Relaxed structures from a DFT study of Li on Al's site in InAl3P4 (P-43m)

They can include metastable forms and reference structures, such as a clean host or a free molecule. Learned potentials proposed many of the starting structures, and made any amorphous part.

A periodic cell (Al35In12LiP48, charge +2), relaxed in r2SCAN:
96
Lattice="5.5794 11.1589 5.5794 5.5794 5.5794 -11.1589 -5.5794 11.1589 -5.5794" pbc="T T T"
P 1.457 18.185 -15.164
Al -0.008 13.968 -13.959
P 4.13 12.599 -12.588
P 1.441 15.323 -12.598
P 4.119 18.178 -12.592
P 4.062 23.743 -12.645
Li 1.437 18.067 -12.461
Al 2.823 8.524 -11.243
Al 2.805 13.968 -11.181
In 5.547 5.613 -11.149
In 5.602 16.723 -11.127
In -0.105 16.585 -10.971
Al 2.915 19.554 -11.021
In 5.027 10.85 -10.873
P 6.851 12.459 -9.746
P 1.405 12.68 -9.733
P 4.127 15.277 -9.695
P 1.459 18.167 -9.697
P 4.176 20.933 -9.652
P -1.597 15.219 -9.573
Al 2.847 5.622 -8.417
Al 0.019 8.397 -8.396
P 5.657 8.392 -8.383
Al 8.306 11.135 -8.422
Al 2.763 11.281 -8.44
Al 5.596 13.936 -8.377
Al 8.362 16.743 -8.357
Al 5.595 19.526 -8.351
Al -0.036 13.941 -8.3
Al 2.809 16.716 -8.341
Al -0.005 19.518 -8.342
Al 2.759 22.336 -8.345
P 4.301 7.07 -7.053
P 1.542 9.724 -7.118
P 4.129 12.613 -7.053
P 7.013 20.942 -7.071
P 7.032 9.58 -7.008
P -1.511 12.613 -6.983
P 1.444 15.283 -7.013
P 7.031 15.29 -7.035
P 4.127 18.209 -7.024
P 9.704 18.247 -7.032
P 1.438 20.865 -7.015
P 4.098 23.814 -7.042
In 0 5.604 -5.59
Al 2.85 8.419 -5.597
In 5.549 11.14 -5.585
In 0.063 11.183 -5.616
Al 8.353 13.939 -5.599
Al -2.842 14.008 -5.555
Al 2.803 13.969 -5.567
In -0.01 16.751 -5.561
In 5.64 16.802 -5.571
Al 2.781 19.532 -5.565
In 5.541 22.349 -5.59
P 1.499 7.049 -4.162
P -1.367 9.645 -4.183
P 4.133 9.705 -4.095
P 1.473 12.625 -4.111
P 7.024 12.603 -4.146
P -1.463 15.275 -4.111
P 4.163 15.32 -4.139
P 9.697 15.282 -4.146
P 1.442 18.21 -4.106
P 7.149 18.316 -4.141
P 4.118 20.883 -4.123
Al 0.005 2.822 -2.787
Al -2.786 5.642 -2.818
Al 0.037 8.323 -2.764
Al -2.656 11.039 -2.826
Al 2.79 11.165 -2.762
Al 0.003 13.954 -2.781
Al 5.596 13.973 -2.799
Al 2.799 16.749 -2.804
Al -0.04 19.529 -2.784
Al 2.768 22.327 -2.79
Al 2.675 5.597 -2.678
P 4.132 12.639 -1.462
P 1.465 15.293 -1.461
P 7.067 15.348 -1.48
P 4.142 18.219 -1.488
P 4.097 7.033 -1.436
P 1.456 9.691 -1.441
P 1.425 20.892 -1.446
P 1.282 4.175 -1.306
Al 2.696 8.285 0.032
In 5.525 11.139 0.017
Al 8.313 13.944 -0.008
Al 2.802 13.966 0.003
In 0.012 16.776 -0.037
Al 2.788 19.536 -0.041
P 1.45 18.239 1.43
P 4.059 9.665 1.458
P 1.469 12.633 1.466
P 7.001 12.61 1.457
P 4.125 15.315 1.452

A periodic cell (Al35In12LiP48, charge +4), relaxed in r2SCAN:
96
Lattice="5.5794 11.1589 5.5794 5.5794 5.5794 -11.1589 -5.5794 11.1589 -5.5794" pbc="T T T"
P 1.428 18.202 -15.178
Al 0.012 13.943 -13.945
P 4.08 12.636 -12.639
P 1.456 15.31 -12.598
P 4.116 18.185 -12.603
P 4.097 23.743 -12.615
Li 1.412 18.109 -12.527
Al 2.806 13.993 -11.133
In -0.071 16.617 -11.012
Al 2.903 19.552 -11.043
P 1.393 12.666 -9.73
P 4.133 15.301 -9.691
P 1.464 18.179 -9.709
P 4.164 20.927 -9.677
P 7.041 12.616 -9.631
P -1.549 15.222 -9.642
Al 2.863 5.579 -8.412
P 5.619 8.439 -8.433
Al 5.578 14 -8.354
Al 5.563 19.513 -8.39
Al -0.044 13.965 -8.297
Al 2.8 16.732 -8.342
Al 0.013 19.52 -8.349
Al 2.778 22.326 -8.344
Al 2.488 11.515 -8.062
P 4.294 7.095 -7.095
P 1.497 9.685 -7.067
P 6.994 20.917 -7.066
P 7.005 9.599 -7.039
P -1.496 12.596 -6.99
P 4.164 12.66 -6.983
P 1.454 15.284 -7.013
P 7.045 15.293 -7.018
P 4.124 18.21 -7.027
P 1.46 20.855 -7.03
P 4.123 23.791 -7.038
Al 8.06 19.227 -5.927
Al 2.869 8.412 -5.579
In 0.035 11.184 -5.564
Al 8.365 13.927 -5.588
In 5.573 16.741 -5.579
In 0.015 16.759 -5.56
Al 2.774 19.523 -5.57
In 5.515 22.312 -5.564
In 5.568 11.131 -5.549
Al -2.779 13.97 -5.526
Al 2.793 13.996 -5.52
In 11.136 16.724 -5.55
P 1.503 7.034 -4.172
P -1.401 9.653 -4.182
P 4.14 9.702 -4.089
P 1.478 12.619 -4.097
P 7.046 12.598 -4.136
P -1.43 15.276 -4.116
P 4.153 15.308 -4.097
P 9.714 15.251 -4.131
P 1.46 18.203 -4.098
P 7.078 18.233 -4.095
P 4.094 20.869 -4.114
Al 2.779 5.599 -2.77
Al 0.058 8.37 -2.814
Al -2.668 11.049 -2.814
Al 2.809 11.167 -2.761
Al 0.016 13.951 -2.774
Al 5.61 13.957 -2.794
Al -2.77 16.689 -2.799
Al 2.791 16.742 -2.783
Al -0.013 19.513 -2.774
Al 5.548 19.554 -2.811
Al 2.76 22.317 -2.78
P 4.146 12.634 -1.46
P 1.465 15.283 -1.451
P 7.08 15.327 -1.476
P 4.134 18.206 -1.474
P 1.434 4.073 -1.439
P 4.124 7.025 -1.448
P 1.465 9.697 -1.444
P 1.438 20.876 -1.433
In 0.208 5.813 -0.2
Al 2.812 8.371 0.003
In 5.57 11.148 -0.012
In 0.025 11.157 0.015
Al 2.799 13.946 -0.012
Al 8.33 13.925 -0.022
In 0.036 16.765 -0.016
In 5.59 16.75 -0.03
Al 2.783 19.512 -0.031
P 4.138 15.294 1.423
P 4.136 9.684 1.453
P 1.471 12.623 1.462
P 7.021 12.604 1.451
P 1.474 18.212 1.461
Al 5.563 13.953 2.733
Al 2.803 16.725 2.737
Al 2.782 11.115 2.751
P 4.157 12.578 4.078

A periodic cell (Al35In12LiP48, charge -1, atomic moments summing to 0.5 μB), relaxed in r2SCAN:
96
Lattice="5.5794 11.1589 5.5794 5.5794 5.5794 -11.1589 -5.5794 11.1589 -5.5794" pbc="T T T"
Al -0.004 13.966 -13.949
P 4.111 12.621 -12.618
P 1.449 15.295 -12.607
In 0.001 11.177 -11.162
Al 2.782 13.953 -11.165
In -0.056 16.776 -11.195
Al 2.817 19.53 -11.161
In 5.576 22.328 -11.155
In 5.586 5.65 -11.09
Al 2.779 8.417 -11.136
In 5.528 11.136 -11.124
P 4.078 9.709 -9.714
P 1.441 12.641 -9.701
P -1.462 15.284 -9.703
P 4.139 15.272 -9.707
P 1.462 18.185 -9.72
P 7.046 18.187 -9.687
P 4.142 20.859 -9.694
P 7.036 23.781 -9.695
Al 0.001 8.369 -8.369
Li 5.514 8.359 -8.365
Al 2.782 11.14 -8.422
Al -2.783 11.172 -8.362
Al 5.592 13.927 -8.372
Al -0.006 13.966 -8.384
Al 2.792 16.731 -8.388
Al 8.381 16.732 -8.351
Al 0.011 19.523 -8.389
Al 5.583 19.528 -8.365
Al 2.79 22.314 -8.379
Al 8.364 22.314 -8.364
Al 2.76 5.574 -8.321
P 7.157 9.684 -7.057
P 4.122 12.594 -7.056
P 4.047 7.01 -7.037
P 1.456 9.698 -7.04
P -1.441 12.628 -7.044
P 1.467 15.279 -7.044
P 7.034 15.276 -7.029
P 4.117 18.19 -7.046
P 9.691 18.205 -7.015
P 1.456 20.863 -7.039
P 7.013 20.865 -7.044
P 4.112 23.783 -7.043
In 5.603 11.084 -5.664
Al 2.775 8.312 -5.595
Al -2.788 8.375 -5.567
In 0.003 11.155 -5.593
Al 2.798 13.93 -5.595
Al 8.376 13.95 -5.572
Al -2.761 13.966 -5.579
In 5.582 16.745 -5.577
In 0.026 16.753 -5.588
Al 2.798 19.534 -5.584
P 4.131 9.68 -4.159
P 7.024 12.588 -4.15
P 1.441 7.021 -4.1
P -1.43 9.691 -4.123
P -3.991 12.605 -4.128
P 1.469 12.601 -4.128
P -1.412 15.297 -4.131
P 4.12 15.271 -4.136
P 9.693 15.301 -4.116
P 1.474 18.21 -4.114
P 7.029 18.192 -4.119
P 4.123 20.871 -4.125
Al 0 2.789 -2.767
Al 2.783 5.565 -2.782
Al -0.005 8.347 -2.779
Al -2.758 11.145 -2.782
Al 2.797 11.123 -2.81
Al 0.018 13.941 -2.793
Al 5.56 13.916 -2.804
Al -2.754 16.739 -2.781
Al 2.794 16.728 -2.789
Al 0.021 19.554 -2.776
P 4.133 7.035 -1.468
P 1.467 9.68 -1.457
P 4.101 12.598 -1.469
P 6.994 15.24 -1.458
P -1.434 18.223 -1.46
P 4.112 18.197 -1.458
P 1.449 4.131 -1.436
P -1.423 12.605 -1.45
P 1.458 15.283 -1.446
P 1.461 20.895 -1.429
Al 2.8 8.354 0.005
In 0.026 11.147 0.002
In 5.579 11.165 -0.006
Al 2.791 13.94 0.006
Al 8.36 13.948 0.006
In 5.576 16.736 0.002
P 1.471 7.02 1.452
P 4.135 9.705 1.457
P 7.028 12.614 1.465
P 4.124 15.276 1.46

A periodic cell (Al35In12LiP48, charge +1, atomic moments summing to 1.6 μB), relaxed in r2SCAN:
96
Lattice="5.5794 11.1589 5.5794 5.5794 5.5794 -11.1589 -5.5794 11.1589 -5.5794" pbc="T T T"
Al 2.795 11.156 -13.94
Al 0.003 13.965 -13.945
P 4.125 12.588 -12.578
P 1.465 15.293 -12.613
In -0.005 11.173 -11.164
Al 2.787 13.957 -11.15
In -0.009 16.795 -11.207
Al 2.83 19.535 -11.152
In 5.592 5.636 -11.109
In 5.589 11.117 -11.104
P 3.999 9.73 -9.719
P 1.436 12.636 -9.707
P -1.459 15.305 -9.724
P 4.137 15.279 -9.705
P 1.464 18.198 -9.716
P 4.145 20.873 -9.686
P 7.044 23.782 -9.686
Al -0.007 8.374 -8.368
Li 5.585 8.366 -8.371
Al -2.782 11.169 -8.368
Al 2.745 11.178 -8.356
Al 5.587 13.943 -8.369
Al -0.005 13.979 -8.382
Al 2.788 16.736 -8.379
Al 5.58 19.524 -8.369
Al 2.787 22.322 -8.372
P -1.435 12.619 -7.057
P 3.99 7.006 -7.016
P 1.429 9.711 -7.023
P 7.162 9.725 -7.022
P 4.127 12.606 -7.043
P 1.464 15.278 -7.04
P 7.039 15.28 -7.035
P 4.115 18.194 -7.048
P 9.701 18.2 -7.018
P 1.453 20.862 -7.038
P 7.017 20.867 -7.049
P 4.119 23.785 -7.042
Al -2.781 8.373 -5.568
Al 2.752 8.377 -5.567
In 5.595 11.12 -5.631
In -0.012 11.17 -5.569
Al 2.792 13.938 -5.584
Al -2.745 13.953 -5.584
Al 8.379 13.956 -5.583
In 5.564 16.733 -5.594
In 0.026 16.759 -5.585
Al 2.794 19.536 -5.586
Al 8.327 19.529 -5.585
P 1.441 7.021 -4.104
P -1.424 9.674 -4.112
P 4.132 9.698 -4.142
P -3.997 12.598 -4.134
P 1.462 12.61 -4.122
P 7.035 12.604 -4.143
P -1.414 15.292 -4.135
P 4.117 15.274 -4.133
P 9.703 15.295 -4.118
P 1.472 18.209 -4.116
P 7.004 18.186 -4.133
P 4.124 20.866 -4.129
Al -0.001 2.793 -2.778
Al 2.791 5.583 -2.783
Al 0.005 8.35 -2.757
Al 5.584 8.372 -2.801
Al 2.796 11.149 -2.799
Al -2.745 11.152 -2.786
Al 5.561 13.929 -2.807
Al 0.018 13.953 -2.787
Al -2.735 16.75 -2.793
Al 2.795 16.736 -2.79
Al 8.319 16.721 -2.798
Al 0.024 19.553 -2.782
P 4.133 7.037 -1.462
P 4.114 12.608 -1.459
P 7.001 15.254 -1.459
P 4.119 18.197 -1.457
P 1.463 4.115 -1.441
P 1.474 9.691 -1.449
P -1.421 12.613 -1.447
P 1.464 15.288 -1.446
P -1.425 18.217 -1.448
P 1.465 20.887 -1.428
Al 2.801 8.362 0.007
In 0.023 11.158 0.008
In 5.583 11.171 -0.002
Al 2.793 13.951 0.005
Al 8.363 13.955 -0.003
In 5.572 16.742 0
In 0.013 16.751 0.009
P 1.473 7.024 1.467
P 4.139 9.703 1.457
P 1.474 12.612 1.467
P 7.037 12.62 1.462
P 4.128 15.28 1.461
Al 2.804 11.157 2.799

A periodic cell (Al35In12LiP48, charge +3, atomic moments summing to 0.4 μB), relaxed in r2SCAN:
96
Lattice="5.5794 11.1589 5.5794 5.5794 5.5794 -11.1589 -5.5794 11.1589 -5.5794" pbc="T T T"
P 1.444 18.204 -15.179
Al 0.009 13.96 -13.949
P 4.106 12.62 -12.614
P 1.452 15.326 -12.6
P 4.118 18.186 -12.601
P 4.089 23.75 -12.631
Li 1.42 18.105 -12.493
Al 2.809 13.987 -11.164
In 5.561 5.59 -11.139
In 5.381 11.08 -11.048
In -0.087 16.606 -10.996
Al 2.912 19.564 -11.042
P 6.964 12.553 -9.696
P 1.404 12.683 -9.736
P 4.132 15.292 -9.696
P 1.467 18.179 -9.715
P 4.171 20.938 -9.669
P -1.575 15.233 -9.607
Al 2.859 5.593 -8.415
Al -0.005 8.401 -8.394
P 5.629 8.427 -8.422
Al 5.6 13.976 -8.372
Al 0.01 19.522 -8.355
Al 5.578 19.519 -8.382
Al -0.034 13.965 -8.308
Al 2.808 16.731 -8.349
Al 2.772 22.338 -8.345
Al 2.628 11.415 -8.235
P 4.292 7.084 -7.08
P 1.516 9.711 -7.088
P 7 20.933 -7.076
P 7.018 9.599 -7.038
P -1.498 12.616 -6.995
P 4.157 12.658 -7.013
P 1.45 15.294 -7.019
P 7.047 15.299 -7.032
P 4.127 18.216 -7.029
P 1.45 20.865 -7.029
P 4.122 23.802 -7.037
Al 8.194 19.395 -5.832
In 0.014 5.606 -5.596
Al 2.862 8.42 -5.591
In 5.564 11.141 -5.575
In 0.043 11.19 -5.589
Al 8.361 13.936 -5.598
In 0.003 16.763 -5.566
In 5.601 16.767 -5.587
Al 2.775 19.532 -5.572
In 5.537 22.33 -5.569
Al -2.805 13.996 -5.548
Al 2.795 13.993 -5.546
P 1.506 7.054 -4.166
P -1.381 9.652 -4.176
P 4.138 9.711 -4.096
P 1.475 12.63 -4.107
P 7.037 12.603 -4.144
P -1.443 15.284 -4.116
P 4.157 15.318 -4.119
P 9.713 15.265 -4.144
P 1.452 18.21 -4.105
P 7.103 18.259 -4.115
P 4.107 20.876 -4.12
Al 0.008 2.819 -2.819
Al -2.776 5.609 -2.831
Al 0.052 8.345 -2.779
Al -2.663 11.054 -2.823
Al 2.804 11.177 -2.765
Al 0.01 13.959 -2.778
Al 5.609 13.971 -2.799
Al 2.799 16.754 -2.795
Al -0.019 19.529 -2.779
Al 2.769 22.327 -2.788
Al 2.721 5.608 -2.721
P 4.115 7.037 -1.451
P 1.464 9.704 -1.451
P 4.146 12.644 -1.462
P 1.47 15.294 -1.461
P 7.076 15.339 -1.473
P 4.144 18.217 -1.478
P 1.364 4.135 -1.373
P 1.442 20.887 -1.438
Al 2.755 8.333 0.004
In 5.552 11.146 0.001
In 0.023 11.154 0.018
Al 8.331 13.938 -0.015
Al 2.803 13.96 -0.007
In 0.029 16.775 -0.03
Al 2.792 19.526 -0.03
P 4.103 9.669 1.446
P 4.136 15.309 1.436
P 1.463 18.228 1.446
P 1.473 12.627 1.458
P 7.017 12.612 1.45
Al 2.775 5.557 2.756
Al 2.79 11.136 2.763
P 4.157 12.613 4.086

A periodic cell (Al17In6LiP24, charge +4), relaxed in HSE06 with forces of up to 0.11 eV/Å left:
48
Lattice="-5.5794 -5.5794 5.5794 -5.5794 5.5794 5.5794 -5.5794 0 -11.1589" pbc="T T T"
P -6.902 1.569 -7.138
Al -8.365 2.858 -5.66
Al -8.436 -2.707 -5.563
In -5.69 -0.078 -5.489
P -9.793 -4.054 -4.059
P -7.131 -1.465 -4.077
P -9.725 1.528 -4.137
P -11.189 -2.659 -2.914
Al -2.85 0.024 -2.86
Al -5.663 2.782 -2.853
Al -5.613 -2.786 -2.802
Al -8.44 0.025 -2.82
Al -11.203 2.892 -2.828
P -7.105 -4.091 -1.477
P -9.798 -1.519 -1.521
P -4.18 -1.4 -1.507
P -7.119 1.477 -1.496
P -9.755 4.207 -1.483
Li -9.812 -4.149 -1.417
P -12.639 1.55 -1.44
In -11.212 0.015 -0.052
In -5.61 0.069 -0.066
Al -8.436 2.822 -0.053
In -0.085 0.055 0.008
Al -8.312 -2.708 0.061
P -9.753 -4.084 1.385
P -12.639 -1.446 1.376
P -1.506 -1.424 1.409
P -7.055 -1.32 1.438
P -9.777 1.488 1.379
P -7.124 4.145 1.41
P -4.153 1.543 1.458
Al -5.641 -2.685 2.723
Al -13.902 -0.044 2.727
Al -8.459 0.063 2.722
Al -2.748 0.087 2.701
Al -5.678 2.869 2.738
P -7.034 -4.097 4.042
P -9.821 -1.382 4.034
P -4.114 -1.407 4.057
P -7.155 1.51 4.082
Al -8.724 -3.035 5.208
In -5.396 0.294 5.296
Al -8.438 2.88 5.534
In -11.264 0.005 5.561
P -9.809 1.54 6.942
Al -8.744 0.401 8.635
P -9.758 -1.408 9.672

A periodic cell (Al17In6LiP24, charge +3, net moment 1 μB), relaxed in HSE06:
48
Lattice="-5.5794 -5.5794 5.5794 -5.5794 5.5794 5.5794 -5.5794 0 -11.1589" pbc="T T T"
P -6.912 1.552 -7.127
Al -8.412 2.823 -5.666
Al -8.467 -2.695 -5.608
In -5.699 -0.087 -5.492
P -9.805 1.461 -4.22
P -9.785 -4.057 -4.067
P -7.156 -1.467 -4.087
P -11.183 -2.673 -2.903
Al -2.838 0.041 -2.853
Al -8.472 0.058 -2.853
Al -5.65 2.791 -2.857
Al -11.18 2.865 -2.859
Al -5.618 -2.773 -2.815
P -7.098 -4.09 -1.479
P -9.786 -1.511 -1.521
P -4.179 -1.39 -1.514
P -7.116 1.478 -1.51
P -12.641 1.555 -1.463
P -9.754 4.209 -1.493
Li -9.797 -4.143 -1.384
In -11.227 0.016 -0.066
In -5.582 0.103 -0.062
Al -8.425 2.833 -0.059
Al -8.291 -2.682 0.061
P -9.741 -4.08 1.371
P -12.653 -1.462 1.357
P -1.506 -1.42 1.41
P -7.028 -1.306 1.447
P -9.781 1.494 1.365
P -4.11 1.576 1.441
P -7.107 4.149 1.416
Al -13.899 -0.042 2.713
Al -8.436 0.105 2.729
Al -2.781 0.078 2.724
Al -5.589 -2.665 2.75
Al -5.647 2.852 2.752
P -7.025 -4.068 4.037
P -9.799 -1.372 4.014
P -4.183 -1.325 4.126
P -7.096 1.501 4.091
Al -8.582 -2.877 5.29
Al -8.413 2.871 5.5
In -5.661 -5.523 5.57
In -11.241 0.006 5.556
In -5.805 -0.041 5.617
P -9.797 1.556 6.926
Al -8.637 0.336 8.506
P -9.738 -1.387 9.652

A periodic cell (Al17In6LiP24, charge +2), relaxed in HSE06:
48
Lattice="-5.5794 -5.5794 5.5794 -5.5794 5.5794 5.5794 -5.5794 0 -11.1589" pbc="T T T"
P -6.914 1.525 -7.105
Al -8.476 2.78 -5.668
Al -8.497 -2.698 -5.649
In -5.692 -0.1 -5.484
P -9.914 1.369 -4.271
P -9.775 -4.079 -4.065
P -7.171 -1.478 -4.104
P -11.158 -2.718 -2.86
Al -8.501 0.063 -2.877
Al -11.193 2.843 -2.886
Al -5.62 -2.76 -2.82
Al -2.808 0.074 -2.834
Al -5.636 2.801 -2.849
P -7.094 -4.093 -1.483
P -9.775 -1.515 -1.498
P -4.176 -1.367 -1.526
P -12.673 1.528 -1.515
P -7.122 1.48 -1.519
P -9.757 4.194 -1.507
Li -9.768 -4.17 -1.361
In -11.26 0.02 -0.079
In -5.542 0.152 -0.055
Al -8.418 2.847 -0.052
Al -8.269 -2.669 0.069
P -12.674 -1.494 1.341
P -9.73 -4.077 1.373
P -1.526 -1.4 1.408
P -7 -1.283 1.444
P -9.793 1.494 1.351
P -4.051 1.643 1.402
P -7.083 4.156 1.431
Al -13.892 -0.055 2.704
Al -8.433 0.124 2.735
Al -2.833 0.085 2.738
Al -5.568 -2.666 2.77
Al -5.614 2.832 2.764
P -9.779 -1.372 4.018
P -7.042 -4.004 4.08
P -7.066 1.491 4.097
P -4.263 -1.277 4.186
In -5.662 -5.518 5.54
Al -8.352 -2.57 5.46
In -11.218 0.012 5.549
Al -8.405 2.87 5.471
In -6.149 -0.248 5.764
P -9.784 1.57 6.92
Al -8.495 0.197 8.291
P -9.714 -1.367 9.623

A periodic cell (Al17In6LiP24, charge +1, net moment 3 μB), relaxed in HSE06:
48
Lattice="-5.5794 -5.5794 5.5794 -5.5794 5.5794 5.5794 -5.5794 0 -11.1589" pbc="T T T"
P -7.038 -1.445 -9.691
P -7.245 1.281 -6.843
Al -8.325 -2.769 -5.572
In -11.124 0.022 -5.58
In -5.483 0.004 -5.569
In -11.179 -5.528 -5.525
Al -8.435 2.831 -5.502
P -9.602 -4.124 -4.118
P -7.003 -1.428 -4.131
P -9.729 1.452 -4.075
Li -11.316 -2.814 -2.78
Al -8.336 0.012 -2.785
Al -2.78 -0.006 -2.785
Al -11.171 2.809 -2.767
P -9.627 -1.481 -1.493
P -4.115 -1.455 -1.456
P -7.014 1.467 -1.454
P -9.673 4.127 -1.467
P -6.997 -4.117 -1.45
P -15.3 -1.426 -1.418
P -12.598 1.458 -1.441
In -11.129 -0.044 -0.051
Al -8.334 -2.784 -0.009
In -5.582 -0.006 -0.007
Al -8.353 2.789 -0.003
P -12.588 -1.449 1.443
P -9.697 1.443 1.428
P -9.666 -4.104 1.462
P -7.034 -1.435 1.461
P -4.141 1.458 1.468
P -7.029 4.129 1.456
Al -11.153 -2.794 2.776
Al -5.62 -2.783 2.799
Al -2.862 -0.054 2.77
Al -13.893 0.003 2.807
Al -8.368 0.011 2.784
Al -11.134 2.785 2.78
Al -5.587 2.81 2.802
P -7.046 -4.124 4.141
P -9.723 -1.435 4.099
P -7.04 1.463 4.132
P -4.154 -1.492 4.152
Al -8.44 -2.817 5.536
In -11.15 0 5.588
Al -8.367 2.8 5.589
P -7.242 -1.284 6.893
P -9.735 1.493 7.037
Al -8.437 0.077 8.425

A periodic cell (Al17In6LiP24, net moment 2 μB), relaxed in HSE06:
48
Lattice="-5.5794 -5.5794 5.5794 -5.5794 5.5794 5.5794 -5.5794 0 -11.1589" pbc="T T T"
P -7.055 -1.437 -9.677
P -9.725 -1.485 -6.997
P -7.182 1.448 -7.028
In -5.548 0.068 -5.66
Al -8.311 -2.794 -5.586
Al -8.434 2.792 -5.57
In -11.183 -5.504 -5.499
In -11.181 -0.07 -5.508
P -6.978 -1.419 -4.173
P -9.569 -4.117 -4.114
P -9.729 1.438 -4.108
Li -11.163 -2.806 -2.79
Al -8.309 0.021 -2.824
Al -2.789 -0.006 -2.789
Al -11.161 2.798 -2.791
P -6.981 -4.132 -1.466
P -9.543 -1.451 -1.464
P -4.122 -1.463 -1.462
P -12.594 1.441 -1.474
P -7.015 1.475 -1.469
P -9.682 4.137 -1.486
In -11.144 -0.067 -0.073
Al -8.301 -2.807 0.001
In -5.597 -0.011 -0.013
Al -8.366 2.799 -0.017
P -9.676 -4.118 1.437
P -12.596 -1.485 1.419
P -9.695 1.427 1.41
P -7.027 -1.449 1.475
P -4.182 1.449 1.464
P -7.035 4.12 1.46
Al -11.141 -2.794 2.761
Al -5.603 -2.792 2.817
Al -13.879 -0.011 2.775
Al -8.372 0.004 2.791
Al -2.865 -0.014 2.798
Al -11.135 2.789 2.751
Al -5.608 2.789 2.828
P -7.064 -4.116 4.145
P -9.715 -1.455 4.103
P -7.046 1.427 4.17
P -4.184 4.162 4.17
Al -8.436 -2.802 5.582
In -11.141 -0.011 5.587
Al -8.375 2.798 5.599
P -9.729 1.477 7.05
P -7.192 -1.456 7.053
Al -8.43 0.022 8.396

A periodic cell (Al17In6LiP24, charge -1, net moment 1 μB), relaxed in HSE06 with forces of up to 0.13 eV/Å left:
48
Lattice="-5.5794 -5.5794 5.5794 -5.5794 5.5794 5.5794 -5.5794 0 -11.1589" pbc="T T T"
P -7.05 -1.436 -9.677
Al -8.398 0.005 -8.305
P -9.73 -1.481 -7.003
P -7.1 1.442 -7.023
Al -8.319 -2.797 -5.592
In -5.616 0.03 -5.627
Al -8.4 2.727 -5.591
In -11.164 -5.535 -5.523
P -9.571 -4.137 -4.126
P -6.993 -1.465 -4.131
P -9.734 1.43 -4.111
Li -11.24 -2.795 -2.806
Al -8.33 0.002 -2.812
Al -2.789 -0.002 -2.788
Al -11.155 2.789 -2.794
P -7.002 -4.147 -1.45
P -9.569 -1.48 -1.476
P -4.124 -1.464 -1.458
P -12.6 1.434 -1.487
P -7.011 1.469 -1.473
P -9.698 4.135 -1.463
P -15.298 -1.436 -1.434
In -11.148 -0.08 -0.084
Al -8.322 -2.8 0.006
In -5.578 0.005 0.003
Al -8.372 2.786 -0.021
P -9.687 -4.142 1.43
P -12.607 -1.495 1.413
P -9.713 1.425 1.412
P -7.041 4.122 1.446
P -7.018 -1.455 1.475
P -4.131 1.457 1.465
Al -11.14 -2.796 2.75
Al -5.593 -2.799 2.825
Al -13.893 -0.029 2.781
Al -8.368 0.01 2.781
Al -11.148 2.768 2.777
Al -5.584 2.802 2.797
P -9.715 -1.457 4.087
P -7.039 1.468 4.118
P -7.062 -4.124 4.151
Al -8.392 -2.743 5.593
In -11.132 -0.015 5.584
In -5.639 -0.036 5.61
Al -8.362 2.797 5.591
P -7.111 -1.443 7.023
P -9.728 1.484 7.041
Al -8.389 -0.005 8.328

A periodic cell (Al17In6LiP24, charge -2), relaxed in HSE06:
48
Lattice="-5.5794 -5.5794 5.5794 -5.5794 5.5794 5.5794 -5.5794 0 -11.1589" pbc="T T T"
P -7.04 -1.437 -9.694
Al -8.383 -0.005 -8.302
P -9.719 -1.488 -6.996
P -7.084 1.443 -7.039
Al -8.361 -2.855 -5.556
In -5.637 0.017 -5.617
Al -8.381 2.725 -5.6
P -9.662 -4.134 -4.116
P -7.031 -1.465 -4.112
P -9.72 1.439 -4.104
Li -11.165 -2.784 -2.792
Al -5.591 -2.79 -2.782
Al -2.792 0.012 -2.79
Al -11.16 2.788 -2.789
Al -8.366 -0.008 -2.749
P -7.045 -4.132 -1.455
P -9.646 -1.451 -1.457
P -12.601 1.442 -1.475
P -7.008 1.486 -1.463
P -9.699 4.143 -1.464
P -4.126 -1.45 -1.448
Al -8.368 -2.74 -0.013
In -16.681 0.017 0.035
In -11.117 -0.038 -0.048
In -5.587 0.01 0.01
Al -8.379 2.798 -0.012
P -9.693 -4.139 1.422
P -12.6 -1.486 1.416
P -7.036 4.132 1.448
P -7.024 -1.45 1.486
P -4.117 1.449 1.457
P -9.716 1.469 1.455
Al -11.144 -2.79 2.745
Al -13.938 -0.005 2.722
Al -5.598 -2.789 2.835
Al -8.371 0.025 2.79
Al -5.573 2.791 2.781
P -9.716 -1.452 4.094
P -7.028 1.472 4.124
P -4.13 4.113 4.113
P -7.049 -4.139 4.157
Al -8.372 -2.74 5.594
In -11.152 0.01 5.568
In -5.622 -0.037 5.621
Al -8.362 2.799 5.594
P -7.094 -1.448 7.033
P -9.733 1.485 7.045
Al -8.374 -0.008 8.329

A periodic cell (Al17In6LiP24, charge -1, net moment 1 μB), relaxed in HSE06 with forces of up to 0.10 eV/Å left:
48
Lattice="-5.5794 -5.5794 5.5794 -5.5794 5.5794 5.5794 -5.5794 0 -11.1589" pbc="T T T"
Al -8.401 0.005 -8.298
P -7.096 1.439 -7.025
Al -8.308 -2.76 -5.603
In -5.614 0.033 -5.623
Al -8.394 2.731 -5.592
P -9.527 -4.205 -4.194
P -6.995 -1.448 -4.119
P -9.73 1.449 -4.104
Li -11.251 -2.787 -2.794
Al -8.357 -0.004 -2.787
Al -2.808 0.009 -2.792
Al -11.166 2.785 -2.785
P -9.599 -1.507 -1.499
P -4.133 -1.457 -1.455
P -12.603 1.429 -1.465
P -7.022 1.469 -1.472
P -9.703 4.126 -1.458
P -7.003 -4.128 -1.446
P -15.299 -1.428 -1.43
In -11.115 -0.084 -0.086
Al -8.346 -2.781 0.002
In -5.587 0.011 0.006
In -0.049 0.026 0.038
Al -8.364 2.795 -0.012
P -9.708 -4.124 1.439
P -12.604 -1.484 1.409
P -9.707 1.436 1.414
P -7.028 -1.449 1.474
P -1.485 -1.447 1.486
P -4.138 1.454 1.476
P -7.043 4.129 1.466
Al -11.152 -2.782 2.766
Al -5.601 -2.793 2.817
Al -13.877 -0.044 2.811
Al -8.37 0.018 2.784
Al -11.146 2.773 2.772
Al -5.588 2.802 2.807
P -7.075 -4.113 4.141
P -9.714 -1.447 4.097
P -7.044 1.471 4.13
P -4.167 -1.471 4.155
Al -8.403 -2.745 5.6
In -11.148 -0.013 5.585
In -5.637 -0.022 5.625
Al -8.38 2.795 5.594
P -7.112 -1.444 7.02
P -9.738 1.474 7.044
Al -8.383 -0.002 8.33
